Computed values

Q: What does LAK on r²SCAN geometries give for a Ga atom (bonded to 5 O; 2.10 Å from the defect) at an O vacancy (charge +2; the missing O was bonded to 1 In, 1 Ga and 2 Zn; nearest metals Zn at 2.0 Å, Ga at 2.1 Å, Zn at 2.1 Å, In at 2.9 Å and Zn at 3.1 Å) in low-density non-crystalline InGaZnO$_{4}$ (mass density 4.75 g/cm³) (remark: such values missed their lab check; a learned potential made the glass)?
A: The quadrupole coupling C_Q of ⁷¹Ga is 27.0 MHz.

Q: What does HSE06 on r²SCAN geometries give for a Ga atom (bonded to 4 O at 1.81 to 1.94 Å) in a-InGaZnO (In:Ga:Zn = 1:3:2) (defect-free, melt-quenched sample 3) (remark: such values missed their lab check; a learned potential made the glass)?
A: The quadrupole coupling C_Q of ⁷¹Ga is -18.7 MHz.